| formula | system | functional | remark | segregation energy from the seventh atomic layer to the third atomic layer (negative if favourable) [eV] | segregation energy from the seventh atomic layer to the fifth atomic layer (negative if favourable) [eV] |
|---|---|---|---|---|---|
| clean GaP(001) with the (2×4) mixed-dimer reconstruction | neutral C atom on P's site, in-plane supercell area 2.36 nm² | RPBE//r2SCAN+rVV10 | r2SCAN+rVV10 missed its lab check | 0.06 | -0.08 |